Crystal; Space group; System; Method; Paramagnet's lasting local moment along one axis by DMFT on the frontier bands [μB]
MgNbO3; #161; bands: r2scan, kelvin: 600; r2SCAN+DMFT on the frontier bands at 600 K, paramagnetic; 1
Y2Nb2O7; Fd-3m; bands: r2scan, kelvin: 600; r2SCAN+DMFT on the frontier bands at 600 K, paramagnetic; 1